Measurements on unstrained SnO2 (P42/mnm) find a band gap of 3.6 eV (bulk).
Task: estimate the HSE06@PBE result for rutile SnO2 (-1% uniaxial strain along [100]).
Answer: computed energy band gap 2.7 eV

Q: What does PBEsol give for Al3Ga3Sb2N4 (Cm) (remark: doubtful: the gap is so narrow that the bands may be crossed or inverted)?
A: The computed energy band gap is 0.1 eV.